Simulation summary

orthorhombic Np2Rb2S5 in Cmce by r2SCAN+rVV10 → magnetisation 0.30 T, spin polarisation at Fermi level 100 %
monoclinic FeCuLa2O6 in C2/m by r2SCAN+U → magnetisation 0.30 T